Calculations on the Ca$_{2}$NbN$_{3}$(0 0 1) surface in C2/c (10.5 Å film) with LDA yield a γ$_{surf}$ of 1.78 J/m2.